Computed values

a single V adatom on Ru(0001) by RPBE (remark: the same calculation in r2SCAN+rVV10 missed its lab check on barriers) -> hopping diffusion barrier in the easiest direction 0.443 eV